Computed values

Within DD-PBE0 on HSE06 geometries, Al on Si's site next to Se on Si's site in diamond cubic Si (Fd-3m) (charge 0, spin 1/2, about C3v symmetry, nucleus: Si with 4 Si at 2.35 to 2.36 Å, 5.83 Å from the atom with the most spin, mean of 3 alike) (remark: probably depends on the cell's size; the isotropic part lacks core polarization) is found to have an isotropic hyperfine interaction with the ²⁹Si nucleus of -16.5 MHz and a b(²⁹Si) (A∥ = a + 2b) of -0.28 MHz.